r2SCAN predicts that AlGeMg (space group Pnma) has a calculated density of 3.73 g cm⁻³, a cohesive energy per atom of 3.14 eV per atom and a density of states at the Fermi energy of 0.237 per eV per atom.
r2SCAN gives GdH6NaNi (space group F-43m) a calculated density of 5.00 g cm⁻³, an energy relative to competing phases of 44 meV atom⁻¹, a cohesive energy per atom of 3.03 eV per atom and a density of states at the Fermi energy of 0.03 per eV per atom.
r2SCAN predicts that NaY(TeO3)2 (space group P21/c) has a calculated density of 5.03 g cm⁻³, an energy relative to competing phases of 24 meV atom⁻¹ and a cohesive energy per atom of 4.66 eV per atom.
r2SCAN gives Sn3SeS2 (space group Ama2) a calculated density of 5.17 g cm⁻³, an energy relative to competing phases of 21 meV atom⁻¹ and a cohesive energy per atom of 3.49 eV per atom.